Computed values

According to r²SCAN, Th3ScPb3Bi (R3m) has a theoretical density of 10.09 g/cm3, an energy above the convex hull of competing phases of 54 meV per atom, a cohesive energy of 4.61 eV atom⁻¹ and a N(EF) of 0.30 per eV per atom.
At the r²SCAN level, Tm2Cd6Zn (C2/m) (remark: 4f levels left out) shows a calculated energy band gap of 0.00 eV.
At the r²SCAN level, Y2PtCu (Fm-3m) shows a calculated energy band gap of 0.00 eV.
According to r²SCAN+U, Li2MoF4 (C2/m, No. 12) has a calculated minimum direct band gap of 3.82 eV.
At the r²SCAN+rVV10 level, RbGeBr3 (R3m, No. 160) shows a highest hole effective mass in any crystal direction of 0.12 m_0, a splitting between the top two valence bands at the VBM of 2.42 eV, a smallest vertical gap to the next band up among states near the conduction band edge of 0.05 eV, a minimum energy spacing between the highest and second-highest valence bands near the band edge of 2.32 eV, a splitting between the spin-up and spin-down conduction band minima of 0.00 eV and an energy separation between the VBM and the opposite-spin valence band edge of 0.00 eV.
According to r²SCAN, PaRhP (P63/mmc, No. 194) has a theoretical density of 11.04 g/cm3, an energy above the convex hull of competing phases of 52 meV per atom, a cohesive energy of 6.28 eV atom⁻¹ and a N(EF) of 1.11 per eV per atom.
According to r²SCAN+rVV10, CrAsTe (Pmn21, No. 31) has a volume per atom of 22.0 Å^3/atom.
At the HSE level, RbBO2 (R-3m, No. 166) shows a calculated energy band gap of 5.98 eV.
At the HSE level, Ca3Ir(CN)3 (P63/m, No. 176) shows a calculated minimum direct band gap of 1.78 eV.
At the r²SCAN level, Ca2AlAsO6 (P21/c, No. 14) shows an ε∞ of 3.70, a min. optical phonon freq. (Γ point) of 135 1/cm, a maximum zone-center phonon frequency with LO-TO splitting of 814 1/cm and an average polar-mode frequency ⟨ω⟩ of 272 1/cm.
According to PBEsol with the coupling to phonons, Ni2PtIn5 (R-3m, No. 166) has a Sommerfeld constant γ of 8.14 mJ/(mol K²).
At the Boltzmann equation in PET-MAD (on a structure that the potential relaxed and DFT didn't) level, layered LiRhO2 (temperature: 300) shows a phonon mean free path at 50% cumulative lattice thermal conductivity at 300 K (BTE, machine-learning potential) of 6.8 nm.